Calculated properties

1. AgCu₃ScMg (R3m, #160): HSE06 longitudinal sound speed in the polycrystalline material 4.954 km s⁻¹, shear sound speed (polycrystalline) 2.742 km s⁻¹, Debye temperature ΘD from the average sound velocity 360.8 K
2. NiRh₂Sb (I4/mmm, #139): PBEsol longitudinal sound speed in the polycrystalline material 5.333 km s⁻¹, shear sound speed (polycrystalline) 2.588 km s⁻¹, Debye temperature ΘD from the average sound velocity 358.1 K